Simulation summary

DFT-r2SCAN predicts that the (11-20) surface plane of TaMoAs2 (space group P-6m2) has a surface energy per unit area of 1.9 J m-2. r2SCAN+rVV10 gives Mg4Se3S (space group R3m) an E_form of -1.5 eV/atom. DFT-HSE06 predicts that RuSn2 (space group Cmce) has a theoretical band gap E_g of 0.0 eV. DFT-HSE06 gives Sc2Ge2O7 (space group Fd-3m) (carriers: holes) a smallest principal hole effective mass (HSE06) of 2.15 m0, a HSE06 hole effective mass along the heaviest direction of 2.15 m0, a hole density-of-states effective mass (HSE06) of 9.87 m0, an assured HSE06 hole DOS effective mass of 5.46 m0, a valence band complexity factor N_v*K* from HSE06 of 9.8 and an assured HSE06 complexity factor for holes of 4.6. DFT-HSE06 gives TlCu2SbS4 (space group Ama2) an E_form of -0.3 eV/atom. DFT-r2SCAN gives Ca2AgCuO4 (space group Cmce) a crystal density of 5.14 g/cm³, a signed distance to the hull of all other phases (positive above) of 18 meV/atom and a cohesion energy of 4.66 eV/atom. DFT-r2SCAN gives Ti5Sn2H8 (space group I4/mmm) a crystal density of 5.26 g/cm³, a cohesion energy of 3.65 eV/atom and a DOS at E_F of 0.628 per eV per atom. Boltzmann equation in r2SCAN predicts that Cs2TlGaTe4 (space group C2/c) (temperature: 300) has a r2SCAN BTE mode-averaged phonon linewidth normalized by frequency at 300 K of 10.24 %. DFT-r2SCAN predicts that Bi4Ta6Nb12O13 (space group P4/mmm) has an E_form of -1.6 eV/atom. DFT-r2SCAN predicts that L12 MnNi3 (space group Pm-3m) has a maximum magnetic moment on an individual atom of 3.54 μ_B, a magnetisation μ_0M of 1.45 T, a spin polarization ratio at the Fermi energy (absolute value) of 30 % and a lowest energy among non-FM spin configurations, referenced to FM of 92 meV per magnetic atom. In experiments on it, the ordered moment is 3.2 μB (for Mn, ordered alloy) and the saturation magnetisation is 1.13 T (aged for maximum atomic ordering, approximate value). r2SCAN+rVV10 gives GaSi2Se (space group P-3m1) (temperature: 300) a c-axis lattice thermal conductivity at 300 K from the Boltzmann transport equation with r2SCAN of 0.96 W m⁻¹ K⁻¹. DFT-r2SCAN predicts that Zr2TiIr3Bi3 (space group I-4m2) has a crystal density of 12.18 g/cm³, a signed distance to the hull of all other phases (positive above) of 34 meV/atom and a cohesion energy of 5.62 eV/atom. HSE06, on the structure from r2SCAN+rVV10, of the electrons alone, at long wavelengths predicts that NaSbTe2 (space group Fd-3m) has a Δn (HSE06) of 0.000 and a refractive index n (HSE06) of 3.723. DFT-r2SCAN gives BaIr2O6 (space group P-31m) a shear modulus of 33 GPa and a modulus of elasticity in tension of 90 GPa. r2SCAN+rVV10 gives MgAl2Si2 (space group P-3m1) a shear modulus of 40 GPa and a modulus of elasticity in tension of 100 GPa. DFT-r2SCAN predicts that Sr2Rh (space group I4/mcm) has an E_form of -0.1 eV/atom.